Simulation summary

Crystal  Space group  Method  Resistivity at 300 K [μΩ cm]
CoSn-type InNi  -  r2SCAN meta-GGA  8.2
TmRuGe  Pnma  r2SCAN meta-GGA  68.0
Pt3Mn  I4/mmm  DFT (PBEsol)  23.0
AlPtZr  P-62c  PBEsol+SOC  150.0
Ir3Fe  Pm-3m  DFT (PBEsol)  20.0
NdZn3  Pnma  r2SCAN meta-GGA  76.0
Al4IrGe  I41/amd  PBEsol+SOC  18.0
Pd7MgAs2  I4/mmm  r2SCAN meta-GGA  14.0